Computed values

Within r²SCAN+D3(BJ), CdAsI [P21/m] (+1.5% biaxial strain in the (001) plane) is found to have a theoretical band gap of 0.0 eV.